Crystal; Space group; Theory; Remark; Highest zone-center phonon [cm-1]
IrSi; Pm-3m; LDA; without LO-TO splitting; 191